Simulation summary

Q: What does DFT-HSE06 give for Cd2 O3 Sr1 (Immm, no. 71) (at the lattice parameters of SrZn2O3)?
A: The calculated bandgap energy is 1.44 eV.

Q: What does DFT-HSE06 give for K2ScInCl6 (R-3)?
A: The calculated bandgap energy is 3.89 eV.